Simulation summary

Pt1 S4 Te4 Zr3 (Pm) | LDA | near-Fermi-level density of states (DOS, window half-width ≈ 0.4 eV): 0.239 states/eV per atom